First-principles data

crystal; symmetry; system; functional; remark; result
Al8Cu4Np; I4/mmm; +4.5% (001) biaxial strain; HSE06; -; calculated Eg 0.0 eV
Os2PuGe2; I4/mmm; -; HSE06; -; calculated Eg 0.0 eV
ordered Ta0.2Nb0.8; I4/m; -; MACE-MPA-0 (machine-learned potential); -; volume per atom 18 Å³/atom
Ca3Cu2Cd2P4; P-3m1; -; r2SCAN; without LO-TO splitting; highest-frequency Γ mode without LO–TO splitting 290 cm-1